Calculated properties

| crystal | symmetry | theory | result |
|---|---|---|---|
| monoclinic CaBi(BF4)F6 | P21/c, #14 | r2SCAN meta-GGA | quadrupole coupling size (Bi) 129 MHz; highest NQR line (Bi) 21.3 MHz; field gradient Vzz (B) -0.097 ×10²¹ V/m²; field gradient's asymmetry (B) 0.93; quadrupole coupling size (B) 0.096 MHz; highest NQR line (B) 0.054 MHz |
| tetragonal NaGdPd2F8 | I422, #97 | r2SCAN meta-GGA | quadrupole coupling size (Gd) 383 MHz; highest NQR line (Gd) 192 MHz; field gradient Vzz (F) 12.7 ×10²¹ V/m²; field gradient's asymmetry (F) 0.30 |
| cubic ScNbFe2 | Fm-3m, #225 | r2SCAN meta-GGA | reflectance (450 nm) 55 %; reflectance (550 nm) 57 %; reflectance (633 nm) 58 %; reflectance (650 nm) 59 % |
| cubic BiRhTe | P213, #198 | r2SCAN meta-GGA | mean Bader charge (Bi) 0.48 e; mean Bader charge (Rh) -0.36 e; mean Bader charge (Te) -0.12 e |
| Sr2CaMoO6 | Pmmn | r2SCAN meta-GGA | distance to the next valence band 0.00 eV |
| monoclinic CaY5Se6 | C2/m, #12 | r2SCAN meta-GGA | states at the Fermi level per eV per atom of its element (Ca 3d) 0.25; states at the Fermi level per eV per atom of its element (Y 4d) 0.81; states at the Fermi level per eV per atom of its element (Se 4p) 0.067 |
| La2Y2Ag | I4/mmm | r2SCAN meta-GGA | net magnetic moment 0.25 μB/atom |
| tetragonal ZrNb2Mn3 | P4/mmm, #123 | r2SCAN meta-GGA | absorption of a small sphere in water (400 to 700 nm) 14 μm²/μm³; absorption of a small sphere in water (700 to 1350 nm) 5.7 μm²/μm³ |
| monoclinic ordered Ba3BiSb0.5As0.5 | P21/c, #14 | r2SCAN+rVV10 | hole mass (along b) 2.8 m_e; hole mass (at 7° from c) 3.2 m_e; hole mass (at 7° from the normal to the bc plane) 4.1 m_e |
| rhombohedral CuRhSe2 | R-3m, #166 | r2SCAN meta-GGA | bulk over shear modulus 4.06; longitudinal sound speed 4.32 km/s; transverse sound speed 1.86 km/s; mean sound speed 2.10 km/s; Debye temperature 226 K; minimum lattice thermal conductivity 0.59 W/(m K) |
| Rb12NpO7 | R-3 | r2SCAN+rVV10 | mean Bader basin volume (Rb) 49.9 Å³; mean Bader basin volume (Np) 14.3 Å³; mean Bader basin volume (O) 19.8 Å³ |
| Hg2Te2Cl | P-1 | r2SCAN+rVV10 | electrons per atom (filled shells, Cl 3p) 5.7; band centre from the valence band top (filled shells, Cl 3p) -2.79 eV |
| monoclinic CuCo3(PO4)4 | Pm, #6 | r2SCAN+U | electron density of states mass 6.8 m_e; effective density of conduction states at 300 K 4.5e+20 per cm³; distance to the next conduction band of its spin 0.40 eV; hole mass 3.5 m_e; hole density of states mass 4.3 m_e; effective density of valence states at 300 K 2.2e+20 per cm³ |
| orthorhombic HfPt2Zn | Pmmn, #59 | r2SCAN meta-GGA | nearest neighbours (Hf–Pt) 2.73 Å; nearest neighbours (Pt–Zn) 2.73 Å |
| Mg4PdGa | I422 | r2SCAN meta-GGA | permittivity at 633 nm (ε1) -18; permittivity at 633 nm (ε2) 17 |
| trigonal YbFeTeO6 | P-31c, #163 | r2SCAN+U | mean electron effective mass 11.00 m_e |